Simulation summary

At the BEEF-vdW level, SrHgSn (No. 186) (ε_[0001] = +1%, uniaxial) shows an electronic density of states near the Fermi level (within about 0.2 eV) of 0.206 states/eV per atom, an energy relative to the unstrained structure of 0.165 meV atom⁻¹ and a σ (uniaxial, tension positive) of 0.240 GPa. According to HISS+SOC, SrMgZnAl (No. 216) (pressurized to 1.5 GPa) has an electronic density of states near the Fermi level (within about 0.2 eV) of 0.283 states/eV per atom and an average Fermi velocity of 10.01 10⁵ m/s. At the r²SCAN+D3(BJ) level, InGa₂ (No. 227) (in the MgGa₂ lattice) shows an electronic density of states near the Fermi level (within about 0.2 eV) of 0.364 states/eV per atom. At the MGGAC level, HfTaMo₂ (No. 225) shows an electronic density of states near the Fermi level (within about 0.2 eV) of 1.176 states/eV per atom and an average Fermi velocity of 5.255 10⁵ m/s. At the r²SCAN level, Ta₃TiRh₂ (No. 99) shows an electronic density of states near the Fermi level (within about 0.2 eV) of 0.783 states/eV per atom. According to PBEsol, ZnAu₂Al (No. 123) has an electronic density of states near the Fermi level (within about 0.2 eV) of 0.228 states/eV per atom, an average Fermi velocity of 12.67 10⁵ m/s, a modulus of rigidity (Hill average) of 16.46 GPa, a VRH Young's modulus of 47.52 GPa, a C11 of 194.0 GPa and a C12 of 93.06 GPa. At the WC level, CsCl-type RuSi (Pm-3m) (-3.6% uniaxial strain along [111], other dimensions held) shows an electronic density of states near the Fermi level (within about 0.2 eV) of 0.095 states/eV per atom. According to HSE06, SrCo2B2N (I4/mmm) (at 5 GPa) has an electronic density of states near the Fermi level (within about 0.2 eV) of 0.220 states/eV per atom.